Calculated properties

amorphous indium gallium zinc oxide with an atomic ratio of In:Ga:Zn = 5:1:6, H atom (of a hydroxyl; nearest O at 0.974 and 2.00 Å; its O has Ga at 1.96 Å (which has 5 O), In at 2.18 Å (6 O), Zn at 2.33 Å (5 O)) at interstitial H (charge -1; as a hydroxyl; nearest metals Zn at 2.4 Å, Zn at 2.4 Å, Zn at 2.4 Å, Ga at 2.6 Å and In at 2.7 Å) by r²SCAN (remark: such values missed their lab check, which had only other elements; a learned potential made the glass; it may ionize in a larger cell; metals trap two of the electrons, and in HSE06 such forms are almost never as stable as charge +1; includes a lasting rearrangement of the glass) => quadrupole coupling C_Q of ²H 0.263 MHz, field-gradient asymmetry η 0.04
amorphous Ga-Zn oxide (Ga:Zn = 1:1), H atom (neighbours Ga at 1.59 Å (which has 3 O), Ga at 2.14 Å (2 O); nearest O at 2.64 and 2.78 Å) at an O vacancy holding one H (charge -1; as H on metal; the missing O was bonded to 2 Ga and 1 Zn; nearest metals Ga at 1.8 Å, Ga at 1.8 Å, Zn at 2.4 Å, Zn at 3.0 Å and Zn at 3.3 Å) by HSE06 on r2SCAN geometries (remark: such values missed their lab check, which had only other elements; a learned potential made the glass; metals trap two of the electrons) => quadrupole coupling C_Q of ²H 0.079 MHz, field-gradient asymmetry η 0.04
amorphous indium gallium zinc oxide with an atomic ratio of In:Ga:Zn = 1:4:1, H atom (neighbours Ga at 1.55 Å (which has 3 O), Ga at 2.16 Å (5 O); nearest O at 2.58 and 2.63 Å) at an O vacancy holding one H (charge +1; as H on metal; the missing O was bonded to 1 In and 3 Ga; nearest metals Ga at 1.9 Å, Ga at 2.1 Å, Ga at 2.5 Å, In at 2.5 Å and Ga at 3.2 Å) by HSE06 on r2SCAN geometries (remark: such values missed their lab check, which had only other elements; a learned potential made the glass) => quadrupole coupling C_Q of ²H 0.089 MHz, field-gradient asymmetry η 0.06
amorphous InZnO_x (In/Zn = 1/2), H atom (of a hydroxyl; nearest O at 0.969 and 2.29 Å; its O has Zn at 2.03 Å (which has 5 O), Zn at 2.05 Å (4 O), In at 2.26 Å (6 O)) at interstitial H (charge +1; as a hydroxyl; nearest metals Zn at 2.4 Å, Zn at 2.4 Å, Zn at 2.5 Å, Zn at 2.6 Å and In at 2.8 Å) by r²SCAN (remark: such values missed their lab check, which had only other elements; a learned potential made the glass) => quadrupole coupling C_Q of ²H 0.292 MHz, field-gradient asymmetry η 0.01
amorphous InGaO_x (In/Ga = 2/1), H atom (neighbours In at 1.73 Å (which has 4 O); nearest O at 2.26 and 2.67 Å; H at 1.287 Å) at two interstitial H from a split H2 (charge 0; as one H on metal and a hydroxyl; the metals nearest to either H are In at 1.7 Å, Ga at 2.5 Å, In at 2.7 Å, In at 2.8 Å and In at 3.0 Å) by r²SCAN (remark: such values missed their lab check, which had only other elements; a learned potential made the glass) => quadrupole coupling C_Q of ²H 0.070 MHz, field-gradient asymmetry η 0.23
amorphous InGaO_x (In/Ga = 1/2), H atom (neighbours Ga at 1.63 Å (which has 3 O), In at 2.22 Å (4 O), In at 2.31 Å (5 O); nearest O at 2.68 and 2.71 Å) at an O vacancy holding one H (charge +1; as H on metal; the missing O was bonded to 2 In and 2 Ga; nearest metals Ga at 1.9 Å, In at 2.1 Å, In at 2.3 Å, Ga at 2.5 Å and Ga at 3.7 Å) by LAK on r2SCAN geometries (remark: such values missed their lab check, which had only other elements; a learned potential made the glass; the structure isn't a minimum in HSE06) => quadrupole coupling C_Q of ²H 0.066 MHz, field-gradient asymmetry η 0.33
amorphous In-Ga-Zn oxide (In:Ga:Zn = 1:2:1), H atom (neighbours Ga at 1.56 Å (which has 3 O), Zn at 2.21 Å (3 O); nearest O at 2.59 and 2.72 Å) at interstitial H (charge -1; as H on metal; nearest metals Ga at 1.6 Å, Zn at 2.2 Å, Zn at 2.6 Å, Ga at 3.1 Å and Ga at 3.2 Å) by LAK on r2SCAN geometries (remark: such values missed their lab check, which had only other elements; a learned potential made the glass; usually not the lowest form at this charge; includes a lasting rearrangement of the glass) => quadrupole coupling C_Q of ²H 0.076 MHz, field-gradient asymmetry η 0.16
amorphous InZnO_x (In/Zn = 1/5), H atom (of a hydroxyl; nearest O at 0.975 and 2.28 Å; its O has Zn at 2.04 Å (which has 4 O), Zn at 2.13 Å (4 O), Zn at 2.17 Å (5 O)) at interstitial H (charge +1; as a hydroxyl; nearest metals Zn at 2.4 Å, Zn at 2.4 Å, Zn at 2.5 Å, Zn at 2.8 Å and Zn at 2.8 Å) by HSE06 on r2SCAN geometries (remark: such values missed their lab check, which had only other elements; a learned potential made the glass) => quadrupole coupling C_Q of ²H 0.274 MHz, field-gradient asymmetry η 0.01
amorphous Ga-Zn oxide (Ga:Zn = 1:2), H atom (of a hydroxyl; nearest O at 0.979 and 1.89 Å; its O has Zn at 2.04 Å (which has 4 O), Zn at 2.05 Å (4 O), Zn at 2.12 Å (4 O)) at interstitial H (charge +1; as a hydroxyl; nearest metals Zn at 2.3 Å, Zn at 2.4 Å, Ga at 2.5 Å, Zn at 2.5 Å and Zn at 2.5 Å) by r²SCAN (remark: such values missed their lab check, which had only other elements; a learned potential made the glass) => quadrupole coupling C_Q of ²H 0.250 MHz, field-gradient asymmetry η 0.07
amorphous In-Zn oxide (In:Zn = 1:3), H atom (neighbours Zn at 1.63 Å (which has 3 O), Zn at 1.68 Å (4 O); nearest O at 2.45 and 2.77 Å) at interstitial H (charge -1; as H on metal; nearest metals Zn at 1.6 Å, Zn at 1.7 Å, Zn at 2.8 Å, Zn at 3.1 Å and Zn at 3.2 Å) by r²SCAN (remark: such values missed their lab check, which had only other elements; a learned potential made the glass; usually not the lowest form at this charge; includes a lasting rearrangement of the glass) => quadrupole coupling C_Q of ²H 0.082 MHz, field-gradient asymmetry η 0.19
amorphous In-Ga-Zn oxide (In:Ga:Zn = 3:2:1), H atom (neighbours Ga at 1.63 Å (which has 4 O), In at 1.96 Å (5 O); nearest O at 2.53 and 2.58 Å) at an O vacancy holding one H (charge +1; as H on metal; the missing O was bonded to 1 In, 2 Ga and 1 Zn; nearest metals Ga at 1.8 Å, In at 2.0 Å, Ga at 2.6 Å, Zn at 3.1 Å and Ga at 3.2 Å) by HSE06 on r2SCAN geometries (remark: such values missed their lab check, which had only other elements; a learned potential made the glass) => quadrupole coupling C_Q of ²H 0.070 MHz, field-gradient asymmetry η 0.28
amorphous indium gallium zinc oxide with an atomic ratio of In:Ga:Zn = 2:3:1, H atom (of a hydroxyl; nearest O at 0.978 and 2.08 Å; its O has Ga at 1.88 Å (which has 4 O), In at 2.22 Å (5 O)) at interstitial H (charge +1; as a hydroxyl; nearest metals Ga at 2.3 Å, Zn at 2.5 Å, In at 2.6 Å, Ga at 3.0 Å and In at 3.2 Å) by r²SCAN (remark: such values missed their lab check, which had only other elements; a learned potential made the glass) => quadrupole coupling C_Q of ²H 0.259 MHz, field-gradient asymmetry η 0.11
underdense amorphous InGaZnO₄ of density 5.53 g/cm³, H atom (neighbours Zn at 1.63 Å (which has 3 O), In at 1.89 Å (5 O); nearest O at 2.70 and 2.74 Å) at an O vacancy holding one H (charge -1; as H on metal; the missing O was bonded to 3 In and 1 Zn; nearest metals Zn at 2.1 Å, In at 2.3 Å, In at 2.5 Å, In at 2.5 Å and In at 2.8 Å) by LAK on r2SCAN geometries (remark: such values missed their lab check, which had only other elements; a learned potential made the glass; it may ionize in a larger cell; metals trap two of the electrons, and in HSE06 such forms are almost never as stable as charge +1) => quadrupole coupling C_Q of ²H 0.078 MHz, field-gradient asymmetry η 0.19
amorphous indium gallium zinc oxide with an atomic ratio of In:Ga:Zn = 3:1:1, H atom (neighbours In at 1.74 Å (which has 4 O); nearest O at 2.46 and 2.78 Å; H at 2.26 Å) at an O vacancy holding two H (charge 0; as two H on metals; the missing O was bonded to 1 In and 2 Ga; nearest metals Ga at 2.0 Å, Ga at 2.2 Å, In at 2.7 Å, In at 3.4 Å and In at 3.6 Å) by r²SCAN (remark: such values missed their lab check, which had only other elements; a learned potential made the glass) => quadrupole coupling C_Q of ²H 0.056 MHz, field-gradient asymmetry η 0.12
amorphous In-Ga oxide (In:Ga = 1:1), H atom (of a hydroxyl; nearest O at 1.016 and 1.54 Å; its O has Ga at 1.81 Å (which has 4 O), Ga at 1.90 Å (4 O)) at interstitial H (charge -1; as a hydroxyl; nearest metals Ga at 2.4 Å, Ga at 2.6 Å, Ga at 2.6 Å, In at 2.7 Å and In at 3.4 Å) by LAK on r2SCAN geometries (remark: such values missed their lab check, which had only other elements; a learned potential made the glass; metals trap two of the electrons, and in HSE06 such forms are almost never as stable as charge +1) => quadrupole coupling C_Q of ²H 0.151 MHz, field-gradient asymmetry η 0.17
amorphous indium gallium zinc oxide with an atomic ratio of In:Ga:Zn = 1:3:2, H atom (of a hydroxyl; nearest O at 0.987 and 1.90 Å; its O has Zn at 2.08 Å (which has 4 O), Zn at 2.08 Å (4 O), In at 2.17 Å (6 O)) at interstitial H (charge +1; as a hydroxyl; nearest metals Zn at 2.5 Å, Zn at 2.5 Å, In at 2.6 Å, In at 2.7 Å and In at 2.8 Å) by r²SCAN (remark: such values missed their lab check, which had only other elements; a learned potential made the glass) => quadrupole coupling C_Q of ²H 0.229 MHz, field-gradient asymmetry η 0.02